Relaxed structures from a DFT study of interstitial Cl at the 1/2⟨111⟩ edge dislocation in W (Im-3m)

They can include metastable forms and reference structures, such as a clean host or a free molecule. Learned potentials proposed many of the starting structures, and made any amorphous part.

The defect in the dipole's cell (ClW609), relaxed in PBEsol with the first 430 atoms held:
610
Lattice="39.8148 0 0 0.4843 31.2347 -2.5757 0 0 7.7272" pbc="T T T"
W 19.298 15.622 -1.289
W 0.711 15.689 -1.291
W 3.355 15.82 -1.294
W 16.659 15.759 -1.286
W 6.01 15.929 -1.294
W 14.012 15.882 -1.284
W 8.679 15.984 -1.291
W 11.351 15.967 -1.287
W 0.592 20.234 -1.29
W 19.429 20.182 -1.291
W 3.272 20.339 -1.292
W 16.762 20.297 -1.286
W 5.967 20.417 -1.292
W 11.377 20.444 -1.288
W 14.076 20.389 -1.286
W 8.672 20.455 -1.29
W 3.152 24.807 -1.289
W 16.925 24.777 -1.291
W 5.909 24.88 -1.291
W 8.663 24.918 -1.29
W 11.415 24.911 -1.289
W 14.168 24.861 -1.289
W 19.92 29.047 -1.291
W 40.011 29.091 -1.287
W 3.028 29.21 -1.289
W 17.08 29.177 -1.29
W 5.849 29.31 -1.29
W 14.257 29.289 -1.29
W 8.653 29.368 -1.291
W 11.45 29.361 -1.29
W 5.374 9.097 -0.057
W 7.901 9.272 -0.063
W 0.574 0.068 -0.001
W 17.627 0.074 -0.002
W 3.426 0.197 -0.001
W 14.772 0.211 -0.003
W 6.273 0.311 -0.003
W 11.928 0.324 0
W 9.102 0.365 -0.002
W 26.237 4.12 -0.001
W 29.012 4.095 0
W 31.789 4.123 0.001
W 23.455 4.192 0
W 34.573 4.195 0
W 20.657 4.295 0.002
W 37.372 4.295 -0.003
W 0.37 4.408 -0.006
W 17.84 4.415 0.005
W 3.21 4.536 -0.01
W 14.991 4.553 0.006
W 6.105 4.687 -0.01
W 12.079 4.715 -0.001
W 9.093 4.819 0
W 23.569 8.638 -0.002
W 26.292 8.576 -0.002
W 29.019 8.553 -0.001
W 31.748 8.574 0.001
W 34.474 8.634 0.002
W 20.855 8.729 0.001
W 37.193 8.722 -0.002
W 18.154 8.838 0.008
W 39.901 8.827 -0.008
W 2.76 8.949 -0.023
W 15.489 8.968 0.026
W 10.375 9.293 0.041
W 29.024 13.022 -0.001
W 31.713 13.048 0.002
W 23.664 13.137 -0.005
W 26.338 13.055 -0.004
W 34.39 13.124 0.003
W 37.052 13.234 0.002
W 21.007 13.252 -0.003
W 18.364 13.384 -0.001
W 39.701 13.363 0
W 2.523 13.502 -0.004
W 15.731 13.528 0.002
W 5.157 13.643 -0.005
W 7.801 13.742 -0.004
W 13.098 13.666 0.002
W 10.452 13.753 0
W 18.472 17.949 0.001
W 39.592 17.923 -0.003
W 2.43 18.047 -0.005
W 5.097 18.148 -0.005
W 15.82 18.071 0.002
W 7.779 18.21 -0.003
W 10.468 18.217 0
W 13.151 18.166 0.002
W 18.644 22.481 -0.005
W 2.308 22.552 -0.002
W 5.031 22.632 -0.004
W 15.933 22.578 -0.001
W 7.758 22.681 -0.003
W 10.486 22.687 -0.001
W 13.212 22.651 0
W 18.875 26.91 -0.005
W 2.158 26.983 0
W 16.072 27.02 -0.002
W 4.952 27.076 -0.002
W 7.733 27.134 -0.003
W 10.508 27.145 -0.002
W 13.285 27.104 -0.001
W 38.972 31.217 -0.001
W 12.895 9.13 0.063
W 7.845 6.914 1.249
W 22.458 2.027 1.288
W 36.509 2.071 1.286
W 19.623 2.152 1.289
W 39.346 2.193 1.285
W 2.385 2.325 1.284
W 16.77 2.29 1.288
W 13.895 2.44 1.286
W 5.261 2.468 1.286
W 8.141 2.579 1.282
W 11.014 2.568 1.288
W 28.098 6.325 1.287
W 30.85 6.332 1.288
W 22.591 6.436 1.289
W 25.346 6.362 1.287
W 33.605 6.383 1.288
W 19.829 6.534 1.292
W 36.365 6.465 1.286
W 17.058 6.646 1.3
W 39.13 6.564 1.281
W 2.091 6.674 1.271
W 4.908 6.789 1.259
W 14.248 6.765 1.31
W 11.331 6.902 1.325
W 25.418 10.831 1.284
W 28.12 10.79 1.286
W 30.826 10.796 1.288
W 33.528 10.847 1.29
W 22.728 10.913 1.284
W 36.219 10.936 1.29
W 20.054 11.022 1.287
W 38.894 11.047 1.287
W 17.401 11.149 1.293
W 1.731 11.175 1.279
W 4.355 11.326 1.27
W 14.775 11.3 1.302
W 6.958 11.479 1.267
W 9.565 11.543 1.288
W 12.173 11.461 1.306
W 22.818 15.442 1.283
W 20.178 15.576 1.285
W 38.766 15.598 1.287
W 1.592 15.734 1.284
W 17.539 15.714 1.289
W 14.896 15.844 1.292
W 4.239 15.86 1.281
W 12.24 15.945 1.29
W 6.899 15.955 1.283
W 9.57 15.986 1.287
W 1.483 20.271 1.284
W 17.653 20.261 1.288
W 4.169 20.369 1.283
W 6.868 20.435 1.285
W 12.278 20.431 1.289
W 14.973 20.361 1.29
W 9.574 20.457 1.287
W 1.309 24.746 1.289
W 17.845 24.745 1.283
W 4.072 24.835 1.286
W 15.086 24.836 1.286
W 6.828 24.898 1.285
W 9.58 24.921 1.286
W 12.332 24.899 1.287
W 1.141 29.131 1.288
W 18.025 29.135 1.285
W 3.97 29.246 1.286
W 6.786 29.336 1.285
W 12.383 29.343 1.285
W 15.196 29.255 1.286
W 9.586 29.374 1.285
W 3.644 8.994 2.544
W 6.228 9.16 2.504
W 8.746 9.3 2.54
W 18.579 0.028 2.575
W 1.525 0.112 2.575
W 4.377 0.238 2.574
W 15.724 0.166 2.573
W 7.218 0.338 2.571
W 12.874 0.291 2.574
W 10.042 0.362 2.574
W 27.163 4.106 2.575
W 29.937 4.099 2.576
W 32.716 4.143 2.576
W 24.384 4.164 2.575
W 35.505 4.226 2.575
W 21.591 4.258 2.577
W 38.308 4.331 2.572
W 1.313 4.449 2.568
W 18.781 4.373 2.579
W 15.946 4.505 2.583
W 4.167 4.583 2.566
W 7.089 4.737 2.574
W 13.058 4.661 2.581
W 10.076 4.81 2.566
W 24.476 8.614 2.573
W 27.2 8.563 2.574
W 29.928 8.555 2.576
W 32.656 8.59 2.577
W 21.758 8.696 2.575
W 35.381 8.661 2.577
W 19.052 8.8 2.581
W 38.098 8.755 2.572
W 0.982 8.865 2.564
W 16.375 8.921 2.593
W 13.754 9.07 2.625
W 11.222 9.255 2.642
W 27.232 13.038 2.573
W 29.921 13.024 2.576
W 24.554 13.105 2.571
W 32.607 13.068 2.578
W 21.891 13.211 2.572
W 35.28 13.158 2.579
W 19.244 13.339 2.574
W 37.936 13.276 2.577
W 0.766 13.408 2.574
W 16.608 13.479 2.577
W 3.401 13.55 2.571
W 13.976 13.623 2.578
W 6.037 13.683 2.571
W 11.336 13.732 2.577
W 8.685 13.758 2.573
W 19.353 17.905 2.576
W 0.66 17.966 2.572
W 16.705 18.033 2.577
W 3.317 18.084 2.57
W 14.043 18.138 2.578
W 5.99 18.174 2.571
W 8.675 18.219 2.573
W 11.364 18.205 2.576
W 16.838 22.548 2.574
W 3.215 22.581 2.572
W 14.12 22.63 2.576
W 5.939 22.653 2.572
W 8.667 22.688 2.573
W 11.395 22.68 2.575
W 3.09 27.016 2.574
W 17.005 26.986 2.572
W 5.88 27.1 2.573
W 8.658 27.144 2.573
W 11.433 27.137 2.574
W 14.212 27.08 2.574
W 20.015 31.216 2.575
W 3.022 6.712 3.841
W 5.87 6.835 3.829
W 5.223 11.382 3.842
W 7.826 11.514 3.846
W 20.57 2.109 3.864
W 37.454 2.111 3.861
W 0.48 2.236 3.86
W 17.724 2.243 3.864
W 3.342 2.372 3.86
W 14.856 2.39 3.862
W 6.223 2.512 3.862
W 11.973 2.532 3.86
W 9.099 2.584 3.859
W 26.263 6.345 3.862
W 29.015 6.322 3.863
W 31.768 6.345 3.864
W 23.51 6.408 3.863
W 34.524 6.407 3.863
W 20.75 6.499 3.866
W 37.286 6.497 3.86
W 0.238 6.599 3.854
W 17.984 6.607 3.872
W 15.193 6.724 3.884
W 8.96 6.919 3.85
W 12.319 6.864 3.899
W 26.318 10.813 3.861
W 29.022 10.786 3.862
W 31.728 10.808 3.864
W 23.624 10.882 3.859
W 34.427 10.874 3.866
W 20.943 10.983 3.861
W 37.113 10.971 3.865
W 18.283 11.105 3.866
W 39.78 11.088 3.86
W 2.609 11.222 3.852
W 15.648 11.246 3.874
W 13.041 11.413 3.883
W 10.437 11.53 3.874
W 21.058 15.53 3.86
W 37.005 15.508 3.865
W 39.646 15.643 3.862
W 18.419 15.668 3.863
W 2.473 15.778 3.858
W 15.778 15.802 3.867
W 5.124 15.897 3.857
W 13.127 15.916 3.867
W 7.788 15.974 3.86
W 10.46 15.981 3.864
W 18.542 20.222 3.863
W 2.377 20.306 3.859
W 15.868 20.331 3.865
W 5.068 20.395 3.859
W 7.77 20.447 3.861
W 13.178 20.412 3.865
W 10.476 20.453 3.863
W 18.767 24.71 3.857
W 2.231 24.778 3.863
W 16.005 24.808 3.861
W 4.99 24.859 3.861
W 7.746 24.911 3.861
W 10.498 24.919 3.862
W 13.25 24.882 3.862
W 18.971 29.092 3.86
W 2.086 29.171 3.863
W 16.137 29.217 3.861
W 4.91 29.28 3.861
W 13.319 29.319 3.861
W 7.72 29.356 3.861
W 10.518 29.371 3.861
W 16.676 0.12 5.149
W 5.325 0.277 5.149
W 13.822 0.253 5.149
W 8.161 0.356 5.148
W 36.438 4.259 5.149
W 39.246 4.369 5.146
W 2.259 4.491 5.142
W 5.133 4.634 5.141
W 11.078 4.768 5.137
W 25.384 8.593 5.149
W 39.001 8.79 5.146
W 1.873 8.905 5.135
W 4.513 9.043 5.108
W 7.064 9.223 5.073
W 28.128 13.027 5.149
W 25.445 13.078 5.147
W 22.777 13.173 5.147
W 20.125 13.295 5.148
W 1.645 13.455 5.149
W 4.278 13.598 5.146
W 6.918 13.717 5.147
W 1.544 18.008 5.147
W 4.206 18.118 5.146
W 6.884 18.195 5.147
W 17.742 22.515 5.148
W 4.122 22.608 5.147
W 6.848 22.669 5.148
W 17.939 26.949 5.147
W 6.806 27.119 5.148
W 9.583 27.148 5.149
W 15.141 27.052 5.149
W 39.438 0.025 5.15
W 2.475 0.155 5.151
W 10.984 0.347 5.151
W 25.311 4.14 5.151
W 28.088 4.098 5.151
W 30.863 4.108 5.152
W 22.524 4.224 5.152
W 33.644 4.167 5.151
W 19.72 4.334 5.154
W 16.896 4.459 5.158
W 14.028 4.606 5.156
W 8.095 4.783 5.159
W 28.11 8.556 5.15
W 30.838 8.562 5.152
W 33.565 8.611 5.153
W 22.663 8.666 5.15
W 36.287 8.69 5.151
W 19.952 8.763 5.154
W 17.263 8.878 5.163
W 14.616 9.017 5.187
W 12.057 9.2 5.225
W 9.556 9.3 5.156
W 30.817 13.033 5.152
W 33.499 13.094 5.154
W 36.167 13.195 5.154
W 38.819 13.319 5.152
W 17.486 13.431 5.151
W 14.854 13.577 5.154
W 12.218 13.703 5.154
W 9.568 13.762 5.15
W 20.233 17.86 5.15
W 17.589 17.992 5.153
W 14.932 18.106 5.154
W 9.572 18.221 5.15
W 12.259 18.189 5.153
W 1.403 22.52 5.151
W 15.027 22.606 5.151
W 9.577 22.69 5.15
W 12.304 22.668 5.151
W 1.223 26.947 5.152
W 4.022 27.047 5.15
W 12.358 27.123 5.15
W 20.968 31.17 5.151
W 35.567 2.032 6.438
W 21.515 2.067 6.44
W 18.675 2.197 6.44
W 38.399 2.151 6.436
W 1.431 2.28 6.436
W 15.814 2.339 6.439
W 4.301 2.42 6.437
W 12.933 2.49 6.436
W 7.182 2.55 6.436
W 10.057 2.582 6.439
W 27.181 6.332 6.438
W 29.933 6.325 6.439
W 24.428 6.383 6.439
W 32.686 6.362 6.44
W 35.444 6.435 6.438
W 21.671 6.467 6.441
W 38.208 6.53 6.435
W 1.163 6.636 6.426
W 18.907 6.569 6.446
W 3.961 6.749 6.413
W 6.849 6.882 6.393
W 27.219 10.799 6.437
W 29.924 10.788 6.439
W 32.629 10.825 6.441
W 21.835 10.947 6.436
W 24.52 10.855 6.435
W 35.324 10.903 6.442
W 38.005 11.008 6.439
W 0.849 11.131 6.433
W 19.167 11.063 6.44
W 16.523 11.196 6.447
W 3.483 11.273 6.424
W 6.089 11.435 6.417
W 8.694 11.537 6.429
W 21.938 15.485 6.435
W 37.886 15.553 6.44
W 16.128 6.685 6.456
W 13.293 6.811 6.466
W 10.273 6.922 6.451
W 13.906 11.357 6.457
W 11.304 11.501 6.455
W 27.288 19.736 -1.296
W 29.908 19.684 -1.271
W 32.52 19.797 -1.278
W 24.681 19.883 -1.293
W 22.066 20.043 -1.289
W 35.129 19.962 -1.287
W 37.757 20.105 -1.29
W 25.126 24.42 -1.293
W 34.703 24.489 -1.281
W 22.415 24.558 -1.299
W 37.461 24.606 -1.285
W 0.397 24.713 -1.288
W 19.675 24.674 -1.293
W 28.537 28.647 -1.289
W 31.435 28.701 -1.298
W 25.649 28.759 -1.281
W 34.314 28.835 -1.299
W 22.768 28.916 -1.287
W 37.175 28.971 -1.291
W 27.738 24.197 -1.173
W 31.922 24.338 -1.227
W 26.375 17.534 0.003
W 29.026 17.477 0.003
W 31.683 17.517 0.004
W 34.323 17.64 -0.001
W 23.739 17.664 -0.001
W 21.109 17.81 0
W 36.955 17.782 -0.001
W 29.042 21.911 0.02
W 26.512 22.017 -0.01
W 23.951 22.215 -0.009
W 34.112 22.187 0.015
W 36.745 22.332 0.003
W 21.315 22.36 -0.004
W 39.422 22.448 -0.001
W 30.55 26.499 0.008
W 33.508 26.627 -0.01
W 24.517 26.659 0.004
W 21.677 26.793 -0.004
W 36.363 26.761 -0.001
W 39.175 26.876 0
W 27.609 30.897 -0.001
W 30.434 30.884 -0.002
W 24.771 30.996 0.004
W 33.277 30.974 -0.008
W 21.916 31.13 0.001
W 36.125 31.093 -0.006
W 31.549 22.006 0.062
W 27.468 26.486 0.052
W 25.277 1.927 1.288
W 28.078 1.871 1.288
W 30.874 1.888 1.286
W 33.685 1.967 1.285
W 25.468 15.326 1.284
W 28.136 15.259 1.288
W 30.808 15.266 1.289
W 33.475 15.341 1.291
W 36.125 15.461 1.289
W 28.158 19.708 1.287
W 30.782 19.714 1.3
W 25.547 19.822 1.286
W 33.388 19.848 1.294
W 22.938 19.99 1.287
W 36.002 20.012 1.287
W 20.308 20.134 1.288
W 38.639 20.149 1.285
W 29.661 24.336 1.274
W 26.156 24.366 1.287
W 32.834 24.394 1.273
W 23.349 24.517 1.285
W 35.619 24.53 1.293
W 20.594 24.638 1.282
W 38.378 24.643 1.288
W 26.613 28.72 1.299
W 29.495 28.657 1.293
W 32.396 28.754 1.269
W 23.721 28.872 1.291
W 35.27 28.883 1.281
W 20.863 29.008 1.287
W 38.125 29.012 1.286
W 31.564 26.555 2.529
W 27.26 17.506 2.576
W 29.914 17.48 2.579
W 32.566 17.548 2.574
W 24.619 17.619 2.579
W 35.201 17.685 2.575
W 21.988 17.762 2.576
W 37.834 17.829 2.573
W 29.862 21.939 2.595
W 27.369 21.989 2.556
W 32.407 22.052 2.604
W 24.825 22.163 2.562
W 34.987 22.238 2.585
W 22.205 22.319 2.57
W 19.536 22.44 2.572
W 37.636 22.372 2.576
W 0.507 22.484 2.575
W 28.5 26.405 2.59
W 25.488 26.612 2.567
W 22.624 26.749 2.572
W 34.47 26.673 2.567
W 37.305 26.801 2.574
W 19.805 26.875 2.571
W 40.109 26.913 2.576
W 28.551 30.876 2.578
W 31.38 30.907 2.574
W 25.718 30.957 2.578
W 34.225 31.013 2.57
W 22.868 31.084 2.578
W 37.076 31.136 2.572
W 31.119 24.281 3.637
W 27.055 24.316 3.812
W 24.29 24.478 3.847
W 26.214 1.901 3.864
W 29.008 1.868 3.864
W 31.808 1.908 3.862
W 23.399 1.992 3.864
W 34.626 2 3.862
W 26.356 15.296 3.861
W 29.027 15.254 3.863
W 31.699 15.285 3.866
W 23.7 15.398 3.859
W 34.36 15.377 3.866
W 29.036 19.681 3.86
W 31.652 19.744 3.873
W 26.422 19.782 3.862
W 23.814 19.942 3.863
W 34.26 19.905 3.868
W 21.189 20.09 3.862
W 36.88 20.059 3.862
W 39.524 20.191 3.86
W 33.79 24.446 3.871
W 21.509 24.599 3.856
W 36.545 24.568 3.867
W 39.294 24.678 3.864
W 27.566 28.669 3.865
W 30.456 28.663 3.865
W 24.685 28.817 3.869
W 33.353 28.789 3.853
W 36.225 28.927 3.857
W 21.814 28.963 3.863
W 39.07 29.053 3.863
W 38.714 17.875 5.149
W 25.679 22.114 5.133
W 23.082 22.27 5.141
W 20.429 22.401 5.146
W 29.496 26.466 5.141
W 32.544 26.571 5.14
W 23.567 26.707 5.143
W 20.74 26.836 5.145
W 32.325 30.935 5.146
W 35.176 31.052 5.145
W 38.026 31.177 5.148
W 28.143 17.484 5.153
W 30.8 17.492 5.155
W 25.497 17.575 5.152
W 33.444 17.592 5.153
W 22.863 17.712 5.151
W 36.078 17.734 5.151
W 28.205 21.899 5.151
W 30.743 21.893 5.17
W 33.267 22.131 5.176
W 35.868 22.286 5.157
W 38.527 22.41 5.151
W 26.462 26.536 5.161
W 35.42 26.719 5.151
W 38.24 26.84 5.151
W 26.668 30.918 5.153
W 29.492 30.872 5.152
W 23.821 31.038 5.155
Cl 29.788 24.073 5.542
W 27.147 1.881 6.44
W 29.942 1.875 6.439
W 32.746 1.934 6.438
W 24.339 1.958 6.44
W 27.245 15.274 6.438
W 29.917 15.255 6.442
W 32.588 15.309 6.442
W 24.583 15.359 6.435
W 35.243 15.418 6.442
